First-principles data

SnO2(101) [P4_2/mnm] on ZrSiO4(110) [I4_1/amd] | r2SCAN+rVV10 with HSE06 band edges | valence band step from ZrSiO4 to SnO2: 0.06 eV | conduction band step from ZrSiO4 to SnO2: -3.58 eV